{"formula": "Ca2PdPt", "sg": "#123", "xc": "DFT-r2SCAN", "DOS at the Fermi level (SOC included) [per eV per atom]": 0.25}
{"formula": "Sr8IrPd2", "sg": "#12", "xc": "r2SCAN+rVV10", "DOS at the Fermi level (SOC included) [per eV per atom]": 0.55}
{"formula": "Nb4Ir5Ga", "sg": "#47", "xc": "DFT-r2SCAN", "DOS at the Fermi level (SOC included) [per eV per atom]": 0.69}
{"formula": "Hf3Ru3GeSi2", "sg": "P-62m", "xc": "DFT-r2SCAN", "DOS at the Fermi level (SOC included) [per eV per atom]": 0.39}
{"formula": "Nb2Pd6Pt", "sg": "#12", "xc": "DFT-r2SCAN", "DOS at the Fermi level (SOC included) [per eV per atom]": 0.54}
{"formula": "MgNb2Ir3", "sg": "P4/mmm", "xc": "DFT-r2SCAN", "DOS at the Fermi level (SOC included) [per eV per atom]": 0.77, "atomization energy per atom with SOC [eV per atom]": 6.14}
{"formula": "Ba2UBe2As4", "sg": "C2/m", "xc": "DFT-r2SCAN", "DOS at the Fermi level (SOC included) [per eV per atom]": 0.27}
{"formula": "Tm5Ir4Si10", "sg": "#127", "xc": "DFT-r2SCAN", "DOS at the Fermi level (SOC included) [per eV per atom]": 0.36}
{"formula": "TiCoNiIr", "sg": "Pmmm", "xc": "DFT-r2SCAN", "DOS at the Fermi level (SOC included) [per eV per atom]": 0.49, "atomization energy per atom with SOC [eV per atom]": 5.57}
{"formula": "BaSb2As", "sg": "#12", "xc": "r2SCAN+rVV10", "DOS at the Fermi level (SOC included) [per eV per atom]": 0.14}
{"formula": "NiIn2Te4", "sg": "P1", "xc": "r2SCAN+rVV10", "DOS at the Fermi level (SOC included) [per eV per atom]": 0.04}
{"formula": "Ti2Fe2CoIrGa2", "sg": "#115", "xc": "DFT-r2SCAN", "DOS at the Fermi level (SOC included) [per eV per atom]": 0.06}
{"formula": "Ba7Au2In2", "sg": "#65", "xc": "DFT-r2SCAN", "DOS at the Fermi level (SOC included) [per eV per atom]": 1.01}
{"formula": "LaAuZn2Ga", "sg": "#44", "xc": "DFT-r2SCAN", "DOS at the Fermi level (SOC included) [per eV per atom]": 0.54}
{"formula": "TaFeNiRu", "sg": "Pmmm", "xc": "DFT-r2SCAN", "DOS at the Fermi level (SOC included) [per eV per atom]": 0.47, "atomization energy per atom with SOC [eV per atom]": 5.91}
{"formula": "Sr2Cu3AgSb4", "sg": "#115", "xc": "DFT-r2SCAN", "DOS at the Fermi level (SOC included) [per eV per atom]": 0.32}
{"formula": "Sr2Rh3Ir2B4", "sg": "#69", "xc": "DFT-r2SCAN", "DOS at the Fermi level (SOC included) [per eV per atom]": 0.34}
{"formula": "TlCrSnTe4", "sg": "#6", "xc": "r2SCAN+rVV10", "DOS at the Fermi level (SOC included) [per eV per atom]": 0.27}
{"formula": "Mg2PtZn6", "sg": "#12", "xc": "DFT-r2SCAN", "DOS at the Fermi level (SOC included) [per eV per atom]": 0.26, "atomization energy per atom with SOC [eV per atom]": 2.19}
{"formula": "Au2CuAl", "sg": "#123", "xc": "DFT-r2SCAN", "DOS at the Fermi level (SOC included) [per eV per atom]": 0.25}
{"formula": "Sc2Pd2Au", "sg": "C2/c", "xc": "DFT-r2SCAN", "DOS at the Fermi level (SOC included) [per eV per atom]": 0.52}
{"formula": "Y4ZnTe3", "sg": "#65", "xc": "r2SCAN+rVV10", "DOS at the Fermi level (SOC included) [per eV per atom]": 0.33}
{"formula": "Ba6Au2P", "sg": "Pnnm", "xc": "DFT-r2SCAN", "DOS at the Fermi level (SOC included) [per eV per atom]": 0.86}
{"formula": "Ba2Pt4CuAs3", "sg": "P-4m2", "xc": "DFT-r2SCAN", "DOS at the Fermi level (SOC included) [per eV per atom]": 0.46}